First-principles data

formula	space group	case	method	remark	result
SnO	Pmc21	gap: HSE06, wavelength: 589, thickness: 500	r2SCAN with independent particles and HSE06's gap, where absorption reaches 1 per μm	by direct transitions alone, 0.60 eV above the indirect gap	optical absorption edge taken at α = 1 μm⁻¹ 2.10 eV
Sr$_2$ZnMoO$_6$	No. 87	-	r2SCAN with independent particles and HSE06's gap, where absorption reaches 1 per μm	by direct transitions alone, 0.14 eV above the indirect gap	optical absorption edge taken at α = 1 μm⁻¹ 3.79 eV
Hg$_2$B$_5$O$_9$Cl·H$_2$O	No. 1	gap: HSE06, wavelength: 532, thickness: 500	PBEsol with independent particles and HSE06's gap, where absorption reaches 1 per μm	by direct transitions alone, 0.39 eV above the indirect gap	optical absorption edge taken at α = 1 μm⁻¹ 4.12 eV
α-zirconium nitride iodide	-	-	r2SCAN+D4 with independent particles and r2SCAN+D4's gap, where absorption reaches 1 per μm	-	optical absorption edge taken at α = 1 μm⁻¹ 1.91 eV
β-silver sulfide bromide	-	-	an independent-particle absorption spectrum (r2SCAN+rVV10, shifted to HSE06's gap)	by direct transitions alone, 1.17 eV above the indirect gap	optical absorption edge taken at α = 1 μm⁻¹ 3.22 eV
delafossite copper tantalum nitride	No. 166	-	r2SCAN+rVV10 with independent particles and HSE06's gap, where absorption reaches 1 per μm	by direct transitions alone, 0.22 eV above the indirect gap	optical absorption edge taken at α = 1 μm⁻¹ 1.73 eV
GeTe	Pmc21	-	r2SCAN+rVV10 with independent particles and r2SCAN+rVV10's gap, where absorption reaches 1 per μm	by direct transitions alone, 0.19 eV above the indirect gap	optical absorption edge taken at α = 1 μm⁻¹ 0.56 eV
Rb2Li2TiTe4	P42/mcm	gap: HSE06, wavelength: 589, thickness: 500	r2SCAN+rVV10 with independent particles and HSE06's gap, where absorption reaches 1 per μm	by direct transitions alone, 0.45 eV above the indirect gap	optical absorption edge taken at α = 1 μm⁻¹ 2.29 eV
LuBO$_3$ (lutetium borate)	No. 12	gap: HSE06, wavelength: 400, thickness: 500	r2SCAN with independent particles and HSE06's gap, where absorption reaches 1 per μm	by direct transitions alone, 0.75 eV above the indirect gap	optical absorption edge taken at α = 1 μm⁻¹ 6.78 eV
Ca$_2$Mg$_2$GeSi	No. 99	-	r2SCAN with independent particles and G0W0's gap, where absorption reaches 1 per μm	by direct transitions alone, 0.16 eV above the indirect gap	optical absorption edge taken at α = 1 μm⁻¹ 0.78 eV
ordered GeI$_{0.5}$Cl$_{1.5}$	No. 11	-	r2SCAN+rVV10 with independent particles and HSE06's gap, where absorption reaches 1 per μm	by direct transitions alone, 0.21 eV above the indirect gap	optical absorption edge taken at α = 1 μm⁻¹ 3.14 eV
BaCuScSe$_3$	No. 63	-	r2SCAN with independent particles and HSE06's gap, where absorption reaches 1 per μm	by direct transitions alone, 0.70 eV above the indirect gap	optical absorption edge taken at α = 1 μm⁻¹ 2.15 eV
Cs3Au3As2	R-3m	-	r2SCAN+rVV10 with independent particles and r2SCAN+rVV10's gap, where absorption reaches 1 per μm	by direct transitions alone, 0.14 eV above the indirect gap	optical absorption edge taken at α = 1 μm⁻¹ 1.69 eV
K$_2$CuAs	No. 63	-	r2SCAN+rVV10 with independent particles and HSE06's gap, where absorption reaches 1 per μm	by direct transitions alone, 0.40 eV above the indirect gap	optical absorption edge taken at α = 1 μm⁻¹ 2.28 eV
Be$_{10}$P$_2$Se$_7$	No. 156	-	r2SCAN+rVV10 with independent particles and HSE06's gap, where absorption reaches 1 per μm	by direct transitions alone, 1.21 eV above the indirect gap	optical absorption edge taken at α = 1 μm⁻¹ 2.69 eV
RbPt2S3	R-3m	-	r2SCAN+rVV10 with independent particles and r2SCAN+rVV10's gap, where absorption reaches 1 per μm	-	optical absorption edge taken at α = 1 μm⁻¹ 1.47 eV
SnI$_3$Cl$_3$	No. 2	-	r2SCAN+rVV10 with independent particles and HSE06's gap, where absorption reaches 1 per μm	by direct transitions alone, 0.21 eV above the indirect gap	optical absorption edge taken at α = 1 μm⁻¹ 2.41 eV
SrAl$_2$Te$_4$	No. 97	-	r2SCAN with independent particles and HSE06's gap, where absorption reaches 1 per μm	by direct transitions alone, 0.91 eV above the indirect gap	optical absorption edge taken at α = 1 μm⁻¹ 3.12 eV
RbCu$_2$TaS$_4$	No. 28	-	r2SCAN with independent particles and HSE06's gap, where absorption reaches 1 per μm	by direct transitions alone, 0.34 eV above the indirect gap	optical absorption edge taken at α = 1 μm⁻¹ 3.43 eV
Rb(AsF$_3$)(BF$_4$)	No. 198	gap: HSE06, wavelength: 193, thickness: 500	r2SCAN with independent particles and HSE06's gap, where absorption reaches 1 per μm	by direct transitions alone, 0.02 eV above the indirect gap	optical absorption edge taken at α = 1 μm⁻¹ 8.12 eV
orthorhombic Ba3LuSb2O9	Immm	gap: G0W0, wavelength: 285, thickness: 500	r2SCAN with independent particles and G0W0's gap, where absorption reaches 1 per μm	by direct transitions alone, 0.14 eV above the indirect gap	optical absorption edge taken at α = 1 μm⁻¹ 3.50 eV
HfSb$_2$O$_6$	No. 143	-	r2SCAN with independent particles and HSE06's gap, where absorption reaches 1 per μm	-	optical absorption edge taken at α = 1 μm⁻¹ 3.14 eV
Cs2S2O7	C2	-	an independent-particle absorption spectrum (r2SCAN, shifted to HSE06's gap)	-	optical absorption edge taken at α = 1 μm⁻¹ 7.99 eV; high-frequency dielectric constant ε$_∞$ in the independent-particle approximation 2.37; Abbe value 75.1; polarization anisotropy of the absorption onset 0.39 eV; theoretical absorption onset offset E$_{onset}$ − E$_g$ 1.19 eV
SrLuCuTe3	Cmcm	-	r2SCAN+rVV10 with independent particles and HSE06's gap, where absorption reaches 1 per μm	by direct transitions alone, 0.74 eV above the indirect gap	optical absorption edge taken at α = 1 μm⁻¹ 1.99 eV